compound, system, method, remark, result
(101) surface of α-cristobalite SiO2 with 4.9 F/nm², "ligand transfer F* + Si(CH3)4 → CH3* + SiF(CH3)3, which hands CH3 to a top Si atom (originally bonded to 3 O and 1 F), A = 1.63 nm² per surface cell", transition-state theory on ωB97M-V//r2SCAN+rVV10 with a CCSD(T) cluster correction, r2SCAN+rVV10 missed its lab check on barriers, log10 of the rate constant (s⁻¹) from the adsorbed state at 150 °C -20.7; log10 of the rate constant (s⁻¹) from the adsorbed state at 250 °C -14.5; log10 of the rate constant (s⁻¹) from the adsorbed state at 350 °C -10.3
grain boundary diffusion of Cl in bcc Mo along the Σ3(111)[1-10] symmetric tilt boundary, -, PBEsol, the same calculation in r2SCAN missed its lab check, energy of Cl in the substitutional position above its ground-state configuration there 0.00 eV; energy of interstitial or interstitialcy Cl above the most favourable Cl configuration there 0.13 eV
amorphous InGaZnO4, "Ga atom (bonded to 5 O; 3.80 Å from the defect) at an O vacancy holding one H (charge +1; as H on metal; the missing O was bonded to 2 In and 1 Ga; nearest metals Ga at 1.8 Å, In at 2.2 Å, In at 3.0 Å, Ga at 3.7 Å and Ga at 3.7 Å)", r2SCAN, "not checked against measurements; a learned potential made the glass; without the cell's charged background, about 0.2 eV higher per unit of positive charge; with the core hole its sign may differ", "Ga 1s binding energy shift in the initial-state approximation, relative to the Ga mean in the pristine film 0.07 eV; initial-state Ga 1s core-level binding energy shift relative to the same atom in the defect-free structure 0.02 eV"
ligand-loss step Al(CH3CH(CH2)CH3)Cl_ads → AlCl_ads + CH3CH(CH2)CH3_ads on the Al/Co-terminated CoAl(110) slab, -, optB88-vdW//rev-vdW-DF2, the same calculation in rev-vdW-DF2 missed its lab check, Ea from the adsorbed reactant 0.50 eV